First-principles data

RPBE//rev-vdW-DF2 run on Cl-loss step ScCl3* → ScCl2* + Cl* on the ScSi(010) slab (Sc/Si-terminated, bulk cell edges c < a < b) finished: forward activation barrier from the adsorbed reactant = 0.73 eV, transition-state energy relative to the gas-phase reactant = -2.14 eV